First-principles data

## NV (charge state −1) in diamond with a C-13 isotope fraction of 1.45% under an applied strain of (+1.5, −0.5, 0)%
r2SCAN hyperfine tensors in a cluster-correlation expansion (single nuclei) results
effective transverse relaxation time T_2*: 0.796 µs